Computed values

| formula | space group | theory | result |
|---|---|---|---|
| BaMoO4 | I41/amd | DFT-r2SCAN | one-dimensional r.m.s. amplitude of vibration of barium atoms at 0 K 0.039 Å; one-dimensional r.m.s. amplitude of vibration of molybdenum atoms at 0 K 0.039 Å; one-dimensional r.m.s. amplitude of vibration of oxygen atoms at 0 K 0.071 Å |
| HgMoO4 | C2/c | DFT-r2SCAN | one-dimensional r.m.s. amplitude of vibration of mercury atoms at 0 K 0.035 Å; one-dimensional r.m.s. amplitude of vibration of molybdenum atoms at 0 K 0.035 Å; one-dimensional r.m.s. amplitude of vibration of oxygen atoms at 0 K 0.063 Å |
| tetragonal Fe₆GaGe | P4/mmm, No. 123 | DFT-r2SCAN | one-dimensional r.m.s. amplitude of vibration of iron atoms at 0 K 0.040 Å; one-dimensional r.m.s. amplitude of vibration of gallium atoms at 0 K 0.038 Å; one-dimensional r.m.s. amplitude of vibration of germanium atoms at 0 K 0.038 Å |
| LaAuOSe | Cmme | DFT-r2SCAN | one-dimensional r.m.s. amplitude of vibration of lanthanum atoms at 0 K 0.034 Å; one-dimensional r.m.s. amplitude of vibration of gold atoms at 0 K 0.039 Å; one-dimensional r.m.s. amplitude of vibration of oxygen atoms at 0 K 0.058 Å; one-dimensional r.m.s. amplitude of vibration of selenium atoms at 0 K 0.044 Å |
| orthorhombic potassium sulfocyanide | - | DFT-r2SCAN | one-dimensional r.m.s. amplitude of vibration of potassium atoms at 0 K 0.069 Å; one-dimensional r.m.s. amplitude of vibration of carbon atoms at 0 K 0.072 Å; one-dimensional r.m.s. amplitude of vibration of nitrogen atoms at 0 K 0.084 Å; one-dimensional r.m.s. amplitude of vibration of sulfur atoms at 0 K 0.070 Å |
| SrCaCuO3 | C2/m | DFT-r2SCAN | one-dimensional r.m.s. amplitude of vibration of strontium atoms at 0 K 0.037 Å; one-dimensional r.m.s. amplitude of vibration of calcium atoms at 0 K 0.047 Å; one-dimensional r.m.s. amplitude of vibration of copper atoms at 0 K 0.038 Å; one-dimensional r.m.s. amplitude of vibration of oxygen atoms at 0 K 0.058 Å |
| monoclinic Tb₂Cu(SO₄)₂(OH)₄ | P2₁/c, No. 14 | DFT-r2SCAN | one-dimensional r.m.s. amplitude of vibration of terbium atoms at 0 K 0.031 Å; one-dimensional r.m.s. amplitude of vibration of copper atoms at 0 K 0.043 Å; one-dimensional r.m.s. amplitude of vibration of hydrogen atoms at 0 K 0.136 Å; one-dimensional r.m.s. amplitude of vibration of sulfur atoms at 0 K 0.041 Å; one-dimensional r.m.s. amplitude of vibration of oxygen atoms at 0 K 0.061 Å |
| monoclinic cupric selenate | P2₁/m, No. 11 | DFT-r2SCAN | one-dimensional r.m.s. amplitude of vibration of copper atoms at 0 K 0.044 Å; one-dimensional r.m.s. amplitude of vibration of selenium atoms at 0 K 0.036 Å; one-dimensional r.m.s. amplitude of vibration of oxygen atoms at 0 K 0.061 Å |
| triclinic SrAl₂(P₂O₇)₂ | P1̄, No. 2 | DFT-r2SCAN | one-dimensional r.m.s. amplitude of vibration of strontium atoms at 0 K 0.048 Å; one-dimensional r.m.s. amplitude of vibration of aluminum atoms at 0 K 0.044 Å; one-dimensional r.m.s. amplitude of vibration of phosphorus atoms at 0 K 0.038 Å; one-dimensional r.m.s. amplitude of vibration of oxygen atoms at 0 K 0.055 Å |
| tetragonal MgIn₂GeN₄ | I4̄2m, No. 121 | DFT-r2SCAN | one-dimensional r.m.s. amplitude of vibration of magnesium atoms at 0 K 0.050 Å; one-dimensional r.m.s. amplitude of vibration of indium atoms at 0 K 0.034 Å; one-dimensional r.m.s. amplitude of vibration of germanium atoms at 0 K 0.034 Å; one-dimensional r.m.s. amplitude of vibration of nitrogen atoms at 0 K 0.052 Å |
| rhombohedral Sc₃Hf₅N₈ | R3̄m, No. 166 | DFT-r2SCAN | one-dimensional r.m.s. amplitude of vibration of scandium atoms at 0 K 0.038 Å; one-dimensional r.m.s. amplitude of vibration of hafnium atoms at 0 K 0.027 Å; one-dimensional r.m.s. amplitude of vibration of nitrogen atoms at 0 K 0.050 Å |
| Ca3BN3 | P63/m | DFT-r2SCAN | one-dimensional r.m.s. amplitude of vibration of calcium atoms at 0 K 0.047 Å; one-dimensional r.m.s. amplitude of vibration of boron atoms at 0 K 0.054 Å; one-dimensional r.m.s. amplitude of vibration of nitrogen atoms at 0 K 0.057 Å |
| LaSb5O12 | R-3m | DFT-r2SCAN | one-dimensional r.m.s. amplitude of vibration of lanthanum atoms at 0 K 0.034 Å; one-dimensional r.m.s. amplitude of vibration of antimony atoms at 0 K 0.031 Å; one-dimensional r.m.s. amplitude of vibration of oxygen atoms at 0 K 0.057 Å |
| rhombohedral Mg₄TeSe₃ | R3m, No. 160 | r2SCAN+rVV10 | one-dimensional r.m.s. amplitude of vibration of magnesium atoms at 0 K 0.061 Å; one-dimensional r.m.s. amplitude of vibration of tellurium atoms at 0 K 0.044 Å; one-dimensional r.m.s. amplitude of vibration of selenium atoms at 0 K 0.047 Å |
| tetragonal SrMg₂V₂O₈ | I4₁cd, No. 110 | DFT-r2SCAN | one-dimensional r.m.s. amplitude of vibration of strontium atoms at 0 K 0.046 Å; one-dimensional r.m.s. amplitude of vibration of magnesium atoms at 0 K 0.051 Å; one-dimensional r.m.s. amplitude of vibration of vanadium atoms at 0 K 0.037 Å; one-dimensional r.m.s. amplitude of vibration of oxygen atoms at 0 K 0.059 Å |
| zircon erbium vanadate | - | DFT-r2SCAN | one-dimensional r.m.s. amplitude of vibration of erbium atoms at 0 K 0.030 Å; one-dimensional r.m.s. amplitude of vibration of vanadium atoms at 0 K 0.036 Å; one-dimensional r.m.s. amplitude of vibration of oxygen atoms at 0 K 0.060 Å |